Simulation summary

crystal, space group, theory, energy separation between the two highest valence bands [eV]
cubic LiTl2AsF6, Fm-3m, DFT (r2SCAN), 0.66
NaLiPbBr4, Imma, r2SCAN+rVV10, 0.12